Task: estimate the r²SCAN result for the 193Ir Mössbauer resonance in Rb2IrNb3O12 (space group R-3m).
Answer: Ir isomer shift relative to Ir metal 1.41 mm/s

Q: What does r²SCAN give for the 193Ir Mössbauer spectrum of SrIrPdGa2 (space group I-4m2)?
A: The Ir isomer shift relative to Ir metal is -0.29 mm/s.

Q: What does r²SCAN give for the 193Ir Mössbauer resonance in BaIrGa3 (space group P-1)?
A: The Ir isomer shift relative to Ir metal is 0.14 mm/s.

Task: estimate the r²SCAN result for the 193Ir Mössbauer spectrum of SrIrPtAl2 (space group P4/nmm).
Answer: Ir isomer shift relative to Ir metal 0.39 mm/s

Task: estimate the r²SCAN result for the 193Ir Mössbauer resonance in MgNiIrIn (space group F-43m).
Answer: Ir isomer shift relative to Ir metal -0.28 mm/s

Q: What does r²SCAN give for the 193Ir Mössbauer resonance in Ca2IrAuN (space group P4/mmm)?
A: The Ir isomer shift relative to Ir metal is 1.46 mm/s.

Task: estimate the r²SCAN result for the 193Ir Mössbauer spectrum of HfIrCuIn (space group F-43m).
Answer: Ir isomer shift relative to Ir metal 0.85 mm/s and ΔEQ(Ir) 0.00 mm/s

Q: What does r²SCAN give for the 193Ir Mössbauer spectrum of Ca2Rh3IrAs4 (space group P-4m2)?
A: The Ir isomer shift relative to Ir metal is -0.95 mm/s.